Simulation summary

| Compound | System | Functional | Remark | Stable charge state for EF from EV to EC in Si₀.₅Ge₀.₅ [e] |
|---|---|---|---|---|
| O vacancy with added 2 F near the interface of SiO2 on Si0.5Ge0.5(001) strained to Si | located in Si₀.₅Ge₀.₅, interface 1 at a distance of 0.3 Å | HISS | one site in one model; shallow levels aren't counted | 0.00 |